DFT results

* elementary step CH₃OH* ⟶ CH₃O* + H* on a Ru(10-15) surface precovered with 2,4-dimethylpentadienyl (C7H11) at 1.2 nm⁻², 1.69 nm² cell, dmpd: 2,4-dimethylpentadienyl: harmonic transition-state theory on RPBE//rev-vdW-DF2 (remark: any barrier to entering the layer is left out) log10 of the reactive sticking coefficient at 300 °C, neglecting site blocking by the layer -4.7
* reaction Ir(EtCp)(cod)* → Ir(cyclo[CCH2CH2CHCHCH2CH2CH])(EtCp)* + H* on Ir(211) precovered with 7.7 CO per nm², 1.82 nm² cell, cod: 1,5-cyclooctadiene: harmonic transition-state theory on RPBE//rev-vdW-DF2 (remark: the barrier may be too high, as the path starts above the reactants' lowest state; any barrier to entering the layer is left out; may be too fast, as any rise to the separated fragments isn't counted) log10 of the reactive sticking coefficient at 300 °C, neglecting site blocking by the layer -38.2
* reaction AlH3(N(CH3)3)* → AlH2(N(CH3)3)* + H* on Mo(110) precovered with 3.6 N(CH3)2 per nm², slab area 1.12 × 10⁻¹⁴ cm² per cell: harmonic transition-state theory on RPBE//rev-vdW-DF2 (remark: the layer rearranges into a higher form than its reference, and a lower one may exist; may be too fast, as any rise to the separated fragments isn't counted) log10 of the reactive sticking coefficient at 300 °C, neglecting site blocking by the layer -1.0
* reaction Rh(CH2CHCHCH2)(Cp)* → Rh(CH2CHCHCH2)* + (Cp)* on Rh(211) precovered with 7.9 O per nm², slab area 1.78 × 10⁻¹⁴ cm² per cell: harmonic transition-state theory on RPBE//rev-vdW-DF2 (remark: the layer rearranges into a higher form than its reference, and a lower one may exist; the saddle is mainly another motion than the bond's breaking; may be too fast, as any rise to the separated fragments isn't counted) log10 of the reactive sticking coefficient at 300 °C, neglecting site blocking by the layer -15.9